Simulation summary

| compound | case | theory | remark | E<sub>seg</sub> at the most stable segregation site, relative to a substitutional site in bulk CuAl<sub>2</sub> (negative if bound) [eV] |
|---|---|---|---|---|
| Mo substitution for Cu at the (101)[010] symmetric tilt GB in CuAl<sub>2</sub> (θ phase) | solute coverage of one atom per 0.92 nm² | DFT (PBEsol) | not checked against measurements; a lower structure of the clean boundary exists; the solute relaxes over 1 Å off that site | 0.15 |